Computed values

DFT (r2SCAN) predicts that Ta2VSi6 (C222) has an unscreened free-carrier plasma energy ħω_p of 3.25 eV, an unscreened plasma energy (minimum over polarisation directions) of 2.92 eV, a position of the lowest plasmon resonance of 20.96 eV, a solar energy absorption of an opaque layer of 50 %, a visible light transmittance of a 10 nm film of 17 % and a bandwidth of hyperbolic dispersion of 0.00 eV. DFT (r2SCAN) gives LaHgGe (#12) a mean Bader charge on lanthanum atoms of 1.47 e, a mean Bader charge on mercury atoms of -0.55 e and a mean Bader charge on germanium atoms of -0.92 e. DFT (r2SCAN) predicts that Sr2PtSi3 (#191) has a mean Bader charge on strontium atoms of 1.40 e, a mean Bader charge on platinum atoms of -1.71 e and a mean Bader charge on silicon atoms of -0.37 e. DFT (r2SCAN) predicts that La3Ni8Zn3 (Immm) has a volume per atom of 16.6 Å^3/atom. DFT (r2SCAN) gives NbRuPtZn (#119) a Nb 4d PDOS at E_F (states/eV/Nb atom) of 0.50, a Ru 4d PDOS at E_F (states/eV/Ru atom) of 0.42, a Pt 5d PDOS at E_F (states/eV/Pt atom) of 0.17 and a Zn 3d PDOS at E_F (states/eV/Zn atom) of 0.012. r²SCAN+U predicts that La3NiAl2O9 (#164) has an Al 3p PDOS per atom integrated over occupied states of 0.6, a barycentre of the filled part of the Al 3p band referenced to the Fermi energy of -4.83 eV, an O 2p PDOS per atom integrated over occupied states of 5.0 and a barycentre of the filled part of the O 2p band referenced to the Fermi energy of -3.05 eV. r²SCAN+U gives Ca5Cr3O12Cl (#173) a Cl quadrupolar coupling magnitude of 8.98 MHz and a position of the highest-frequency peak in the chlorine NQR spectrum of 4.49 MHz. r²SCAN+rVV10 gives C12H18O2S (#2) a principal EFG component V_zz at the S site of -25.5 ×10²¹ V/m², a sulfur electric field gradient (EFG) asymmetry parameter of 0.59, a S quadrupolar coupling magnitude of 42.9 MHz and a position of the highest-frequency peak in the sulfur NQR spectrum of 22.6 MHz. r²SCAN+rVV10 predicts that Rb4Ac3ScS8 (#166) has a Rb 4p PDOS per atom integrated over occupied states of 6.0, a Rb 4p-band center vs. VBM (occupied states) of -9.95 eV, a Sc 3d PDOS per atom integrated over occupied states of 1.5, an Ac 6d PDOS per atom integrated over occupied states of 1.8, an Ac 5f PDOS per atom integrated over occupied states of 0.5 and an Ac 5f-band center vs. VBM (occupied states) of -2.04 eV. DFT (r2SCAN) predicts that Zr5Ru4Ag (#123) has a Zr 4d PDOS at E_F (states/eV/Zr atom) of 0.49, a Ru 4d PDOS at E_F (states/eV/Ru atom) of 0.21 and an Ag 4d PDOS at E_F (states/eV/Ag atom) of 0.082. DFT (r2SCAN) predicts that SrAlON (Pca21) has a distance to the convex hull of 89 meV/atom, a cohesive energy of 5.47 eV atom⁻¹ and a density of 4.22 g cm⁻³. r²SCAN+U predicts that WP2O7 (P21) has an elastic constant C46 of -25.8 GPa. r²SCAN+rVV10 gives CdSnSbP (#24) a mean Bader charge on cadmium atoms of 0.50 e, a mean Bader charge on tin atoms of 0.70 e, a mean Bader charge on antimony atoms of -0.37 e and a mean Bader charge on phosphorus atoms of -0.83 e. DFT (r2SCAN) gives Zr2ZnGe2 (#12) a Re ε_r at 633 nm wavelength of 5.2 and an imaginary part of the dielectric function at 633 nm of 21. r²SCAN+rVV10 gives K3TlPu2Se6 (#12) a volume per atom of 30.4 Å^3/atom. r²SCAN+U predicts that Ba2LaNpO6 (#14) has a volume per atom of 17.5 Å^3/atom. DFT (r2SCAN) gives Nb4AlC2P (#187) (remark: metallic, and in good metals electrons carry most of the heat) a κ_el at 300 K from the Wiedemann–Franz relation of 28 W m⁻¹ K⁻¹, a bulk/shear modulus ratio of 1.57, a longitudinal acoustic velocity of 7.40 km/s, a transverse sound velocity of 4.34 km/s, an average speed of sound of 4.81 km/s, a Debye temperature of 592 K and a minimum phonon thermal conductivity of 1.5 W m⁻¹ K⁻¹. r²SCAN+rVV10 shifted to the HSE06 gap predicts that ordered NaInTe1.5Se0.5 (#5) has a refractive index n_b at 589 nm of 2.70, a refractive index at 589 nm in a direction 13° from the a axis of 2.72 and a refractive index at 19° from [001] at a wavelength of 589 nm of 2.73. r²SCAN+U predicts that Sr2LaFe2O7 (#139) has a reflectance at 450 nm of 17 %, a reflectance at 550 nm of 13 %, a reflectance at 633 nm of 10 % and a reflectance at 650 nm of 8 %. DFT (r2SCAN) gives Y5CuW8O32 (#5) a volume per atom of 12.4 Å^3/atom. r²SCAN shifted to the HSE06 gap gives TlAl(CO3)2 (#148) a long-wavelength refractive index of 1.77, an optical dielectric constant of 3.14, a refractive index at 589 nm of 1.80, a birefringence Δn at long wavelengths of 0.148, a birefringence (λ = 589 nm) of 0.161 and an Abbe number (ν_d) of 38. DFT (r2SCAN) gives NaLi2Sc3S6 (#12) a Sc 3d PDOS per atom integrated over occupied states of 1.6, a S 3p PDOS per atom integrated over occupied states of 5.0 and a S 3p-band center vs. VBM (occupied states) of -2.05 eV. r²SCAN+rVV10 gives CsHoMgCl6 (#149) (remark: 4f levels left out) a distance to the convex hull of 39 meV/atom and a density of 3.01 g cm⁻³. r²SCAN shifted to the HSE06 gap gives Li2RhCl6 (P21/c) a calculated absorption onset energy minus bandgap of 0.00 eV, a direct-transition absorption onset at α = 10 × 10⁴ cm⁻¹ of 1.62 eV, an α_dir(589 nm) of 11 per μm and a theoretical maximum power conversion efficiency of a 0.5 μm thick solar cell from direct absorption of 32.0 %.